KSi [P3m1] was studied in HSE06+D3(BJ), where its N(E) within ~0.2 eV of EF equals 0.256 states/eV per atom and its Fermi-surface average of vF equals 3.968 10⁵ m/s.

V2MoSi [Ama2] was studied in DFT-HSE06 (remark: doubtful: the average over energy may be far from the value at the Fermi level itself, and can even change the other way), where its N(E) within ~0.2 eV of EF equals 0.321 states/eV per atom.

Within rev-vdW-DF2, Zr4ZnSn [I422] is found to have a N(E) within ~0.2 eV of EF of 1.106 states/eV per atom.

Within vdW-DF3-opt2, Ta2Nb7 [C2/m] (+1% biaxial strain parallel to (100)) is found to have a N(E) within ~0.2 eV of EF of 1.494 states/eV per atom.

Within EV93, Cs2RbWBr6 [Fm-3m] is found to have a N(E) within ~0.2 eV of EF of 1.467 states/eV per atom.

Within DFT-r2SCAN, TaS [I4_1md] is found to have a N(E) within ~0.2 eV of EF of 0.463 states/eV per atom, a Fermi-surface average of vF of 5.396 10⁵ m/s, a direction-averaged Drude plasma frequency of 5.287 eV, a basal-plane Drude plasma energy ħω_p of 5.835 eV, an intraband plasma energy for polarisation parallel to the c axis of 3.969 eV and an orientation-averaged ρλ product of 10.93 10⁻¹⁶ Ω m².

Ag3HF2 [P-3m1] was studied in DFT (LDA), where its N(E) within ~0.2 eV of EF equals 0.098 states/eV per atom.

Within vdW-DF3-opt2, Hf2PdSb3 [P-4m2] is found to have a N(E) within ~0.2 eV of EF of 0.535 states/eV per atom.

CuNiGaAl [P4mm] (on the lattice of PdNiGaAl) was studied in DFT (LDA), where its N(E) within ~0.2 eV of EF equals 0.240 states/eV per atom and its Fermi-surface average of vF equals 8.554 10⁵ m/s.

Within optB88-vdW, Hf3SnC [Pm-3m] is found to have a N(E) within ~0.2 eV of EF of 0.756 states/eV per atom, a GH of 14.43 GPa, a Hill-averaged Young's modulus of 41.91 GPa, an elastic tensor component C11 of 177.4 GPa, an elastic tensor component C12 of 129.2 GPa and an elastic tensor component C44 of 10.11 GPa.

Within LAK, fluorite-type PtIn2 (-1.2% biaxial strain parallel to (111)) is found to have a N(E) within ~0.2 eV of EF of 0.378 states/eV per atom, a Fermi-surface average of vF of 11.45 10⁵ m/s, a strain energy of 2.298 meV per atom and a mean in-plane normal stress in the tension-positive convention of -1.309 GPa.

Ta2Ti2CN3 [Pm] (cell parameters taken from Ta2W2CN3) was studied in DFT-PBEsol, where its N(E) within ~0.2 eV of EF equals 0.634 states/eV per atom, its spin polarization around the Fermi energy equals 9.14 % and its largest local spin magnetic moment μ_spin equals 0.239 Bohr magnetons.

Within mBEEF, MoO2 [P4_2/mnm] (cell parameters taken from VO2) is found to have a N(E) within ~0.2 eV of EF of 0.524 states/eV per atom.

Within r2SCAN+D3(BJ), Hf2SnS4TeSe [Cm] (+1.12% shear strain between [100] and [010]) is found to have a N(E) within ~0.2 eV of EF of 0.224 states/eV per atom, a strain energy of 1.372 meV per atom and a shear stress of 0.122 GPa.

HfTaWMo [Pmmm] was studied in HSEsol, where its N(E) within ~0.2 eV of EF equals 0.996 states/eV per atom and its Fermi-surface average of vF equals 5.926 10⁵ m/s.

AgNi4Zn5 [P4/mmm] was studied in DFT-r2SCAN, where its N(E) within ~0.2 eV of EF equals 0.338 states/eV per atom.